Calculated properties

| compound | system | method | remark | shortest bond from adsorbate C to surface Mo [Å] | C-H bond length within the adsorbate [Å] |
|---|---|---|---|---|---|
| CH₃ on Mo(110) with 10.7 preadsorbed O atoms per nm² | 1.12 nm² cell | rev-vdW-DF2 | the layer has a lower arrangement that the search missed | 2.30 | 1.11 |